First-principles data

At the DFT (r2SCAN) level, the (110) intermetallic Ni8Cu surface in I4/mmm (20.8 Å slab) shows a work function of 4.88 eV.
At the HISS level, the lanthanum yttrium bismuth telluride La5YBi2Te4 in C2 shows a mean atomic volume of 33.9 Å^3/atom.
At the vdW-DF2 level, a neutral Ca monovacancy (14-fold site) in intermetallic Ca3Ni2Ga3 in P-1 (32-atom cell, chemical potentials of the pure elements) (remark: doubtful: it includes the strain energy of another functional's geometry) shows a formation energy E_f of 1.97 eV.
At the PET-OMAD-S (machine-learned potential) level, the magnesium hafnium nitride MgHf3N in Cmcm shows a G_H of 62.78 GPa, an isotropic Young's modulus in the Voigt–Reuss–Hill (VRH) scheme of 158.7 GPa, a ν (Hill average) of 0.264, an aggregate compressional wave velocity V_P of 4.234 km/s, a v_t (polycrystal) of 2.398 km/s and an elastic Debye temperature θ_D of 306.1 K.
According to HISS, a (010)-oriented surface of titanium vanadium oxide TiVO4 in P21/m (11.0 Å slab) has a calculated VBM–CBM gap of 2.99 eV.
According to DFT-LDA, the (100) intermetallic CaAu2Al surface in Pnma (11.2 Å slab) has a work function of 4.24 eV.
At the HISS level, the (001) intermetallic Cu2Al surface in I41/amd (5.6 Å slab) shows a density of electronic states g(E) within roughly 0.2 eV on either side of the Fermi level of 0.325 states/eV per atom.
According to hybrid DFT (HSE06), a (110) film of Rh5CoAl4 (about 8 Å thick) has a density of electronic states g(E) within roughly 0.2 eV on either side of the Fermi level of 0.319 states/eV per atom, a spin polarization ratio near the Fermi energy of -3.49 % and a largest on-site spin moment of 2.499 μB.
According to r²SCAN+rVV10, a (001)-oriented surface of manganese nickel phosphide MnNiP in P4/nmm (11.6 Å slab) has a magnetic moment per atom of 1.31 μB/atom.
At the HISS+SOC level, a (10-10) film of BaO (about 8 Å thick, with Sr for the outermost Ba) shows a calculated VBM–CBM gap of 3.23 eV.
At the DFT (PBEsol) level, a Hf substitutional on vanadium in magnesium copper vanadium oxide MgCuVO4 in Cmcm (1 out of 4) shows a net μ_spin per cell of 1 μB and a largest on-site spin moment of 0.224 μB.
According to PET-OMat-S+D3(BJ) (machine-learned potential), Tl substituting for In (site 2 of 3) in In3Ga2Al3P8 in Cm (1 in 6) has a substitutional energy of 0.95 eV.
At the hybrid DFT (HSE06) level, a Pb substitutional on In (site 2 of 2) in thallium indium bromide TlInBr3 in R3 (1 out of 6) (remark: doubtful) shows a net μ_spin per cell of 0.500 μB and a largest on-site spin moment of 0.169 μB.
At the DFT (r2SCAN) level, a neutral Ni vacancy (next to 3 As and 2 O) in NiAsO2 in P1 (32-atom cell) (remark: not the ground state) shows a calculated energy of the lowest unoccupied state relative to the highest occupied state of 0.188 eV.
According to PBEsol+DMFT, a neutral Cr-on-P antisite (6-fold site) in magnesium chromium phosphide MgCr6P4 in P-6m2 (supercell size: 33 atoms) has a largest long-lived d-shell local moment in the paramagnetic state of 0.688 μB and a largest instantaneous d-shell magnetic moment of 2.061 μB.
According to hybrid DFT (HSE06), a (10-11)-oriented surface of scandium zirconium nitride Sc3Zr2N4 in R-3m (11.0 Å slab) has a work function of 3.68 eV.
According to r²SCAN+D3(BJ)-ATM, the lanthanum lutetium gallium oxide LaLuGa2O6 in R32 has an average high-frequency dielectric constant of 4.441, a n_avg (long-wavelength limit, mean over directions) of 2.107 and a refractive index difference n_e − n_o of -0.061.
At the r²SCAN-L level, a Pt substitutional on Ni (next to 4 Cu and 8 Ni) in intermetallic Co3Ni4Cu in P4mm (25% Pt doping) shows a density of electronic states g(E) within roughly 0.4 eV on either side of the Fermi level of 1.107 states/eV per atom, a spin polarization ratio near the Fermi energy of -64.84 %, a net μ_spin per cell of 7.42 μB and a largest on-site spin moment of 1.810 μB.
At the HSE12+SOC level, a (110)-oriented surface of titanium tantalum germanide Ti2TaGe in P4/mmm (9.4 Å slab) (remark: doubtful: it includes the strain energy of another functional's geometry) shows an E_surf of 2.06 J m⁻².
According to hybrid DFT (HSE06), a neutral Zn-on-Te antisite (next to 1 Be and 3 Zn) in beryllium zinc telluride BeZnTe2 in P3m1 (36-atom cell, chemical potentials of the pure elements) has a formation energy E_f of 3.68 eV.
At the DFT (PBEsol) level, the (001) Sc3Se2S surface in Immm (22.8 Å slab) shows a density of electronic states g(E) within roughly 0.2 eV on either side of the Fermi level of 0.511 states/eV per atom.
According to SevenNet-l3i5 (machine-learned potential), a neutral Zn-on-Ni antisite (4-fold site) in Y2Ni3ZnGa4 in P-4m2 (30-atom cell, from the pure elements) has a formation energy E_f of 0.19 eV.
According to DFT (r2SCAN), an As substitutional on Se in ordered CdSe0.125Te0.875 in P3m1 (1 out of 4) has an a of 4.590 angstrom, a lattice parameter c of 30.17 angstrom, an average distance from the dopant site to its 4 nearest neighbors of 2.620 angstrom and a change in average atomic volume of -0.134 %.
According to DFT (r2SCAN), a Ga substitutional on In (3-fold site) in intermetallic Ba3In5 in P63/mmc (1 out of 20) has a substitutional energy of 0.23 eV.